formula  space group  theory  remark  Pugh ratio (K/G)  longitudinal speed of sound [km s⁻¹]  transverse elastic wave velocity vt [km s⁻¹]  vm [km s⁻¹]  Debye temperature θD [K]  κL,min [W/(m K)]
Al18Cr2Mg3  #227  DFT (r2SCAN)  metallic, and in good metals electrons carry most of the heat  1.49  7.53  4.48  4.96  583  1.4
Si3Ta4V  #140  DFT (r2SCAN)  metallic, and in good metals electrons carry most of the heat  1.79  5.77  3.27  3.63  437  1.1
C14H14O3  P-1  r2SCAN+rVV10  -  2.24  3.85  2.04  2.28  335  1.1
B4Mn2V  #71  DFT (r2SCAN)  metallic, and in good metals electrons carry most of the heat  1.16  9.63  6.10  6.71  994  3.0
Au6CaZn  #123  DFT (r2SCAN)  metallic, and in good metals electrons carry most of the heat  6.22  3.12  1.13  1.29  141  0.41
Cu2Mg4Zn3  #12  DFT (r2SCAN)  metallic, and in good metals electrons carry most of the heat  1.95  4.86  2.68  2.99  348  0.87
Bi3InMo2O12  #15  DFT (r2SCAN)  -  1.84  3.97  2.23  2.48  304  0.80
RhPt3Sn4  P2/m  DFT (r2SCAN)  metallic, and in good metals electrons carry most of the heat  2.95  4.18  2.02  2.27  249  0.62
Al12GaZn6  #148  DFT (r2SCAN)  metallic, and in good metals electrons carry most of the heat  2.73  5.48  2.72  3.05  363  0.97
Ag2BiCuF8  #2  DFT (r2SCAN)  metallic, and in good metals electrons carry most of the heat  3.44  3.91  1.79  2.02  249  0.72
IrPd2Zr3  #65  DFT (r2SCAN)  metallic, and in good metals electrons carry most of the heat  6.01  4.34  1.60  1.82  205  0.60
AlSbSe4  #12  r2SCAN+rVV10  metallic, and in good metals electrons carry most of the heat  2.00  3.22  1.76  1.96  201  0.44
YIrB4  Cmmm  DFT (r2SCAN)  metallic, and in good metals electrons carry most of the heat  1.50  7.13  4.24  4.69  643  1.8
CuC10N2H6I4Cl2  #2  r2SCAN+rVV10  -  2.23  2.48  1.31  1.47  169  0.42
CaO6TeZr  #149  DFT (r2SCAN)  -  2.07  5.96  3.23  3.61  449  1.2
Gd3CI3  P21/m  r2SCAN+rVV10  -  1.39  3.15  1.91  2.11  205  0.41
CuIn2Pt9  #123  DFT (r2SCAN)  metallic, and in good metals electrons carry most of the heat  3.76  4.11  1.82  2.06  245  0.69
Co6Fe5Mn  #71  DFT (r2SCAN)  metallic, and in good metals electrons carry most of the heat  1.62  6.65  3.87  4.29  566  1.6
InS3Sc  #11  r2SCAN+rVV10  -  2.20  3.84  2.04  2.28  234  0.52
Ga2RuY  #62  DFT (r2SCAN)  metallic, and in good metals electrons carry most of the heat  3.23  4.72  2.21  2.49  280  0.73
C4HfZr4  #87  DFT (r2SCAN)  metallic, and in good metals electrons carry most of the heat  1.36  7.09  4.32  4.78  584  1.5
AuMgTiZn  #216  DFT (r2SCAN)  metallic, and in good metals electrons carry most of the heat  2.56  4.50  2.28  2.55  299  0.78
C6Ti5Zr  #12  DFT (r2SCAN)  metallic, and in good metals electrons carry most of the heat  1.39  9.74  5.90  6.53  883  2.5
Y4NiSeS2  P2/m  DFT (r2SCAN)  metallic, and in good metals electrons carry most of the heat  1.85  5.14  2.88  3.21  340  0.77
LaNi4Y2Zn2  #12  DFT (r2SCAN)  metallic, and in good metals electrons carry most of the heat  2.98  4.43  2.13  2.40  272  0.70
Ga4Ir3Y2Zn  #115  DFT (r2SCAN)  metallic, and in good metals electrons carry most of the heat  4.55  4.15  1.71  1.94  221  0.62
Cs2F6KSc  #225  DFT (r2SCAN)  -  2.00  3.98  2.18  2.43  270  0.65
Mg3Rh8B6  Fmmm  DFT (r2SCAN)  metallic, and in good metals electrons carry most of the heat  2.14  6.28  3.37  3.76  481  1.3
Co2EuGa3  #63  DFT (r2SCAN)  metallic, and in good metals electrons carry most of the heat  1.82  4.51  2.54  2.83  329  0.82
Ba3O9V2Zr  #5  r2SCAN+U  -  1.42  6.30  3.79  4.20  528  1.4
BBaMnO4  #62  r2SCAN+U  -  2.32  5.43  2.84  3.17  404  1.1
Ga2GeLi2S6  #43  DFT (r2SCAN)  -  1.81  4.49  2.53  2.81  300  0.68